IrPtAg2Cu6 [Pm] by HSE06 hybrid DFT (remark: doubtful) -> enthalpy of mixing ΔH_mix from the R3m end members PtAgCu3 and IrAgCu3 7.357 meV atom⁻¹